| compound | space group | system | theory | remark | surface energy [J/m²] |
|---|---|---|---|---|---|
| N6 Zn1(010) | P21/c | - | r2SCAN+rVV10 | - | 0.2 |
| Fe1 O32 Y15(120) | Cm | - | r2SCAN | - | 0.9 |
| C2SO4F4 | P21/c | (011) surface | r2SCAN+rVV10 | - | 0.1 |
| Ir7 Nb5(011) | Pmm2 | - | r2SCAN | - | 2.6 |
| B3 Mo1 Ta1(170) | Cmcm | - | r2SCAN | - | 2.3 |
| Ag4 Se5 Sn1(010) | P-1 | - | r2SCAN+rVV10 | - | 0.4 |
| stannite-type Cu2ZnSnS4(001) | - | - | r2SCAN+rVV10 | - | 0.6 |
| Ag2CdSiTe4 | I-42m | (105) surface | r2SCAN | perhaps lowered by a distortion | 0.3 |
| Bi2 Ir2 O7(100) | Fd-3m | - | r2SCAN+rVV10 | - | 1.6 |
| Hf1 Ir1 Ti1(110) | Imma | - | r2SCAN | - | 2.4 |
| Fe1 Sb1 Te1(010) | P21/c | - | r2SCAN | - | 0.7 |
| As1 Li1 Mn1 O4(101) | Pnma | - | r2SCAN+U | may be polar | 1.3 |